DFT results

γ-InSe, S replacing Se (SSe), Wyckoff site 3a, coordination number 3 with In ligands, mean distance 2.65 Å, each chemical potential equal to the energy per atom of the pure element by r2SCAN+rVV10 with HSE06 band edges (remark: not checked against measurements) → formation energy with the Fermi level at midgap -0.06 eV, most stable charge state with the Fermi level at midgap 0.00 e
otherwise hydrogen-terminated Ge(001) 2x1 surface, reaction PH3(g) → PH2* + H* (dissociative adsorption) at the two atoms of one dimer (bare Ge and bare Ge), 2.56 nm² surface cell by r2SCAN+rVV10 → ZPE correction to the activation barrier, relative to the adsorbed state -0.11 eV, ZPE correction to the transition state energy, referenced to the separated reactants -0.02 eV, zero-point correction to E_ads before reaction 0.08 eV, zero-point vibrational contribution to the energy of reaction, with the separated reactants as the zero of energy and the product as the final state 0.04 eV
amorphous SiO2 with 4.1 OH per 100 Å² of surface, dicarbonyl(cyclopentadienyl)(ethyl)ruthenium adsorbed on a full inhibitor layer of (dimethylamino)trimethylsilane (bound by SiMe3(NMe2) + H* → SiC3H9* + C2H7N; 2.8 per nm²), less one molecule per cell,, 1.45 nm² supercell by transition-state theory on HSE06-D3(BJ)//r2SCAN+rVV10 (remark: not checked against measurements; one patch of a glass that a learned potential made; the slab has a lower form; with estimated vibrations) → molecular desorption activation energy from the local Arrhenius slope at 250 °C 0.69 eV, log10 of the rate constant for non-dissociative desorption in s⁻¹ at 150 °C 9.6, log10 of the rate constant for non-dissociative desorption in s⁻¹ at 250 °C 11.2, log10 of the rate constant for non-dissociative desorption in s⁻¹ at 350 °C 12.3
non-crystalline In-Ga oxide of metal composition In:Ga = 3:1, O atom (bonded to 2 In and 2 Ga at 1.92 to 2.61 Å), quenched structure 4, no defects by HSE06 on r2SCAN geometries (remark: such values missed their lab check; a learned potential made the glass) → ¹⁷O C_Q -2.16 MHz
uncovered (0001) face of ruthenium, band of the Mo-Cl stretch of Cl bonded to Mo (one mode per cell) at the reacting site after the step MoO2Cl2 → MoOCl2* + O*, cell area 1.0 nm² by DFT-PBEsol (remark: the product may have lower forms) → average length of the stretching bonds 2.264 Å
zinc-blende AlSb, Cl replacing Sb (ClSb), at the chemical-potential limit giving the lowest formation energy, Δμ(Cl) = -2.47 eV, Δμ(Sb) = -0.48 eV (elemental references) by r2SCAN+rVV10 with HSE06 band edges (remark: not checked against measurements) → formation energy with the Fermi level at midgap 2.74 eV
Si3N4(0001) (β phase, NH2: 6.0 nm⁻², NH: 6.0 nm⁻²), C atom (bonded to 3 H and Al; one of 2 alike) of intact adsorbed AlHMe2, surface concentration Γ = 0.67 nm⁻² by r2SCAN ΔSCF on r2SCAN+rVV10 geometries (remark: not checked against measurements) → core-level C 1s binding-energy shift (relative to C bonded to 3 H and Al in gaseous AlHMe2) -2.52 eV, initial-state part of the C 1s shift (relative to C bonded to 3 H and Al in gaseous AlHMe2) -1.55 eV, final-state (screening) part of the C 1s shift (relative to C bonded to 3 H and Al in gaseous AlHMe2) -0.97 eV
HfSiO4 [I4_1/amd], Si vacancy defect (VSi), μ_tot(q = 0) = 2 μB, μ_tot(q = -1) = 1 μB by DD-r2SCAN (remark: the same atoms are lower as another defect; such values missed their lab check) → vertical emission energy for radiative capture of an electron by the defect in charge state 0 3.86 eV, E_opt (vertical), electron photoionization to the conduction band from charge -1 7.01 eV, vertical emission energy for radiative capture of a hole by the defect in charge state -1 1.57 eV, optical ionization energy (vertical) for hole detrapping from charge 0 4.72 eV
a parallel bilayer of GaSe in AbbA BccB stacking, sites lettered from the bottom, anions in capitals, doped by two symmetric gates, carriers at 300 K, atoms held fixed, steps are vacuum above minus below, each extrapolated to the plane midway between the outermost atoms by DFT (LDA) (remark: the same calculation in r2SCAN+rVV10 missed its lab check) → ΔV at nh = 3×10¹³ cm⁻² -22.9 mV, ΔV at nh = 1×10¹³ cm⁻² -27.7 mV, ΔV at nh = 0.3×10¹³ cm⁻² -29.9 mV, electrostatic potential step without doping -30.9 mV, potential step at an n-type carrier density of 0.3×10¹³ cm⁻² -28.7 mV, potential step at an n-type carrier density of 1×10¹³ cm⁻² -22.2 mV
Si3Ge (P-4m2) with Te on 2.08% of the Si sites (7.5×10²⁰ cm⁻³), ordered alloy, periodic array of neutral dopants, site beside 2 Si and 2 Ge, at the undoped r2SCAN lattice, site symmetry mm2, no spin-orbit coupling by TASK on r2SCAN geometries (remark: not checked against measurements; another form is close in energy, and other methods may prefer it) → M_rms·V_cell for dopant scattering of electrons (q = 0.57 Å⁻¹, states 0.21 eV from Ec) 31 eV Å³
melt-quenched amorphous InGaZnO4 (quench rate 270 K/ps), Zn atom (bonded to 4 O; 2.86 Å from the defect) at an O vacancy (charge 0; the missing O was bonded to 2 In and 1 Ga; nearest metals Ga at 1.7 Å, In at 2.0 Å, In at 2.5 Å, Zn at 2.9 Å and In at 3.0 Å) by LAK on r2SCAN geometries (remark: such values missed their lab check; a learned potential made the glass) → ⁶⁷Zn quadrupolar coupling constant C_Q 24.6 MHz
Ta_i in amorphous Ti37Al27C36, relaxation started from the biggest holes in the network, averaged over sites by PBEsol on r2SCAN geometries (remark: not checked against measurements; a learned potential made the glass) → solution energy relative to bulk Ta -0.14 eV
[In(CH3S)(H2O)5]²⁺ dissolved in water, distorted octahedral, singlet, ligand bound by 1 thiol S; ligand, in any protonation state: methanethiolate by ωB97M-V/SMD//B3LYP-D4 with no outer waters → ε_HOMO -8.947 eV, LUMO eigenvalue (state may have diffuse character) -0.068 eV, Gibbs energy of solvation in a continuum solvent -922.5 kJ/mol, dipole moment relative to the centre of mass 9.64 D
hydroxylated monoclinic HfO2(-111), with 2.3 terminal OH and 2.3 bridging OH per nm², B atom (in B2H6; bonded to 3 H, and to O of the surface) of reacted B2H6 (rearranged), coverage 0.76 per nm² by HSE06 ΔSCF on r2SCAN+rVV10 geometries (remark: not checked against measurements; other products may be lower) → chemical shift ΔEb of the boron 1s binding energy relative to boron bonded to 4 hydrogen atoms and to boron in B2H6 vapour -1.13 eV
Cl substituting for Al at the Σ3 (112)[1-10] symmetric tilt grain boundary in L12 Al3Sc, substituting on the most compressed Al site, one solute atom per 1.64 nm² by DFT-r2SCAN (remark: not checked against measurements) → segregation energy E_seg (zero: solute substituting in bulk Al3Sc, negative: bound) -0.53 eV
Nb [Im-3m], H migration by the interstitial mechanism, path: the lowest for long-range travel by DFT-PBEsol (remark: an unconfirmed saddle; this method missed its lab check) → lowest principal component of the activation elastic dipole tensor, transition state minus the orientation average of the ground state (positive if the crystal expands) -1.7 eV, intermediate principal value of the saddle-point elastic dipole tensor relative to the orientation-averaged ground state (positive = expansive) -0.3 eV, ΔP_max, largest principal elastic dipole of the transition state after subtracting the orientation-averaged ground-state dipole (positive for dilatation of the crystal) 2.3 eV
gas-phase protolysis NiCp2 + HI → NiCpI + CpH by ωB97M-V//ωB97X-D3(BJ) (remark: this method missed its lab check on transition metals' reaction enthalpies) → ΔH_rxn at 298 K -10.8 kJ/mol, molar Gibbs energy change on reaction at 100 °C and a pressure of 1 bar -24.2 kJ/mol, molar Gibbs energy change on reaction at 200 °C and a pressure of 1 bar -27.3 kJ/mol, molar Gibbs energy change on reaction at 300 °C and a pressure of 1 bar -30.2 kJ/mol, molar Gibbs energy change on reaction at 400 °C and a pressure of 1 bar -32.8 kJ/mol
MoO2Br* dissociation to MoOBr* + O* at the (110) surface of molybdenum by rev-vdW-DF2 (remark: this method puts whole depositions too far uphill) → energy of reaction with all species adsorbed separately -0.65 eV
NH2⁻ + AlH fragmentation channel of gas-phase AlH(NH2)⁻ by ωB97M-V//ωB97X-D3(BJ) (remark: not checked against measurements) → energy change on dissociation at 0 K 3.27 eV
sp²-bonded amorphous BN with a single In interstitial, charge state q = +2, electron chemical potential at midgap, average over the cells' most stable sites by HSE06 on r2SCAN geometries (remark: not checked against measurements; the glass is a bond-switching model; the glass settled further in some cells; charge or spin leaves the guest in some cells) → solution energy relative to a free In atom -0.26 eV
a-WO3 with 4.1 OH/nm² (W native oxide model), acetic acid adsorbed, 1.46 nm² supercell by rev-vdW-DF2//r2SCAN+rVV10 (remark: not checked against measurements; one patch of a glass that a learned potential made) → ΔE_ads for the molecularly adsorbed state (negative = stable) -1.04 eV
clean Si0.25Ge0.75(001)-(2×1) with ain-plane = a_Si (ε = −3.0%), reaction Si2H6(g) → Si2H5* + H* (dissociative adsorption) at the two atoms of one dimer (bare Si and bare Si), 2.36 nm² surface cell by RPBE//r2SCAN+rVV10 (remark: r2SCAN+rVV10 missed its lab check on barriers; one random arrangement of the alloy) → Ea (relative to the adsorbed state) 0.19 eV, TS energy vs. separated reactants 0.38 eV, ΔE‡_rev 1.86 eV, overall energy barrier (largest rise from any state to a later one) 0.38 eV
amorphous indium gallium zinc oxide with an atomic ratio of In:Ga:Zn = 1:1:2, Ga atom (bonded to 4 O; 3.26 Å from the defect) at interstitial H (charge -1; as H on metal; nearest metals Zn at 1.8 Å, In at 1.9 Å, Zn at 2.9 Å, Ga at 3.0 Å and Zn at 3.2 Å) by DFT-r2SCAN (remark: not checked against measurements; a learned potential made the glass; usually not the lowest form at this charge; without the cell's charged background, about 0.2 eV higher per unit of positive charge; with the core hole its sign may differ) → initial-state Ga 1s binding energy relative to the average for gallium in the defect-free film -0.30 eV, initial-state Ga 1s core-level shift (CLS) from the same atom's binding energy in the pristine structure -0.04 eV
step in which adsorbed CH3CH and adsorbed O react to give adsorbed CH3C and adsorbed OH on Cu(111) by RPBE//rev-vdW-DF2 → activation energy relative to the separately adsorbed reactants 0.92 eV